Simulation summary

Task: estimate the HSE06@PBE result for K₂ClBr (101̄0) (space group R3̄m) (slab thickness = 7.6 Å).
Answer: E_vac − E_VBM 6.0 eV

Q: What does revPBE+D3(BJ) give for the (100) surface of InGaAlN3 (space group P21) (14.7 Å film)?
A: The E_vac − E_VBM is 5.2 eV.

Task: estimate the LDA result for a nanosheet of Hf₂ZrSe₆ (space group C2/m) (thickness of 2 layers).
Answer: E_vac − E_VBM 5.8 eV

Task: estimate the PBEsol result for a nanosheet of SnS₂ (tin disulfide).
Answer: E_vac − E_VBM 6.7 eV